Calculated properties

* MgF2(110) surface, ligand transfer F* + Si(CH3)4 → CH3* + SiF(CH3)3, which hands CH3 to a top Mg atom (originally bonded to 5 F), cell area 1.58 nm²: RPBE//r2SCAN+rVV10 (remark: not checked against measurements) reactant adsorption energy before reaction (negative means binding) 0.13 eV, reaction energy to the adsorbed products, referenced to the separated reactants, excluding desorption 2.02 eV
* H-covered AlN(0001)-(2×2) surface with N adatoms, reaction Al(CH3)3(g) + H* → Al(CH3)2* + CH4(g) (exchange with a surface group; the molecule's C atom bonds to the surface group's H atom, and the rest of the molecule stays on the surface) at a surface N adatom, surface supercell of 1.00 nm²: ωB97M-V//r2SCAN+rVV10 (remark: not checked against measurements) reactant adsorption energy (negative if bound) -1.89 eV, energy of reaction between isolated reactants and isolated products -1.37 eV, reaction energy to the adsorbed product state, referenced to the separated reactants, before desorption -1.60 eV, ΔE_des of the gaseous product 0.23 eV
* Si(111), with one H on each top Si atom, etch step (*Si)3SiBr + HBr(g) → (*Si)2SiBr2 + *SiH (HBr breaking the Si-Si back bond), 1.15 nm² cell: rev-vdW-DF2//r2SCAN+rVV10 (remark: not checked against measurements) E_ads of the reactant (negative if bound) -0.21 eV
* α-quartz SiO2(0001) with 9.7 geminal silanols per nm², reaction O-H* + HfCl4 → O-HfCl3* + HCl (first ligand exchange), 1.44 nm² cell: ωB97M-V//r2SCAN+rVV10 (remark: not checked against measurements) reactant adsorption energy (negative if bound) -1.33 eV, energy of reaction between isolated reactants and isolated products -0.43 eV, E(separated products, best site found) − E(separated reactants) -0.76 eV, reaction energy to the adsorbed product state, referenced to the separated reactants, before desorption -0.87 eV, ΔE_des of the gaseous product 0.45 eV
* Cl-covered Si(001)-2×1, reaction GeH2(g) + Cl* → GeH2Cl* (insertion in a surface bond) at a surface Ge atom next to Ge, 2.36 nm² cell: RPBE//r2SCAN+rVV10 (remark: not checked against measurements) reactant adsorption energy (negative if bound) 0.19 eV, E(product) − E(separated reactants) -1.60 eV
* β-Si3N4(0001) with mixed NH2 (6.0 per nm²) and NH (6.0 per nm²) termination, reaction N-H* + HfCp(NMe2)3 → N-Hf(C5H5)(NMe2)2* + HNMe2 (first ligand exchange), surface supercell of 1.50 nm²: HSE06-D3(BJ)//r2SCAN+rVV10 (remark: not checked against measurements) reactant adsorption energy (negative if bound) -0.92 eV, energy of reaction between isolated reactants and isolated products -0.62 eV, E(separated products, best site found) − E(separated reactants) -0.67 eV, reaction energy to the adsorbed product state, referenced to the separated reactants, before desorption -0.07 eV
* hydroxylated β-Ga2O3 substrate, (010) face, OH site density 5.8 nm^-2 (terminal) and 5.8 nm^-2 (bridging), reaction O-H* + SnBr4 → O-SnBr3* + HBr (first ligand exchange), surface supercell of 1.37 nm²: ωB97M-V//r2SCAN+rVV10 (remark: not checked against measurements) reactant adsorption energy (negative if bound) -1.63 eV, energy of reaction between isolated reactants and isolated products 0.02 eV, E(separated products, best site found) − E(separated reactants) -1.01 eV, reaction energy to the adsorbed product state, referenced to the separated reactants, before desorption -0.37 eV, ΔE_des of the gaseous product 0.39 eV
* otherwise H-passivated Si(001)-2×1 surface, reaction B2H6(g) → BH3* + BH3(g) (dissociative adsorption; one BH3 stays on the Ga atom) at the two atoms of one dimer (bare Si and bare Ga), surface supercell of 2.36 nm²: HSE06-D3(BJ)//r2SCAN+rVV10 with a CCSD(T) cluster correction (remark: not checked against measurements) reactant adsorption energy (negative if bound) -0.38 eV, energy of reaction between isolated reactants and isolated products 0.38 eV